{"formula": "a free-standing (011) film of 8 cation layers cut from non-polar orthorhombic (Pbcn) ZrO2", "case": "indexed on a 5.0 × 5.6 × 5.2 Å cell, bare", "xc": "r2SCAN on r2SCAN+rVV10 geometries", "remark": "not checked against measurements; the Pbcn crystal isn't quite a minimum; it may have no barrier to the lower form; only metastable", "surface formation energy (mean of both faces) [J m-2]": 1.71}
{"formula": "fluorinated anatase TiO2(101), with 5.2 terminal F and 5.2 bridging F per nm², after adsorbing 5.2 HF per nm²", "case": "lateral cell area of 1.16 nm²", "xc": "r2SCAN+rVV10", "remark": "a rebuilt layer, which a real surface needn't reach", "mean Bader charge per added hydrogen atom bonded to 1 O [e]": 0.65, "average H-O distance for added H with 1 bonded O neighbors [Å]": 0.973}